Q: What does r²SCAN+rVV10 give for Bi2Sb2S3TeSe2 (Pm)?
A: The average electron effective mass is 0.17 m_0.

Q: What does PBE+D4 give for ZnMg₃CdO₅ (Cm, monoclinic)?
A: The average electron effective mass is 0.27 m_0.

Q: What does r2SCAN meta-GGA give for PdCdO₂ (Pmna, orthorhombic)?
A: The average electron effective mass is 0.58 m_0.

Q: What does DFT (PBE) give for pyrochlore Zr₂Lu₂O₇?
A: The average electron effective mass is 0.56 m_0.

Q: What does r²SCAN+D3(BJ) give for a two-dimensional crystal of TiHfS₄ (C2/c, monoclinic) (1L) (remark: doubtful)?
A: The average electron effective mass is 0.57 m_0.

Task: estimate the PBE+D2 result for 3R-MoS₂ (R3m, rhombohedral).
Answer: average electron effective mass 0.62 m_0
Measurements on MoS2 (P63/mmc) find an electron mass of 0.85 m_e (approximate, electron-doped surface layer, density of order 1e13 cm-2, ARPES).

Task: estimate the DFT (PBEsol) result for Ge₃Si₅ (Amm2, orthorhombic) (remark: doubtful: the gap is so narrow that the bands may be inverted).
Answer: average electron effective mass 0.29 m_0

Task: estimate the DFT-LDA result for a two-dimensional crystal of r-BN (5-layer).
Answer: average electron effective mass 0.48 m_0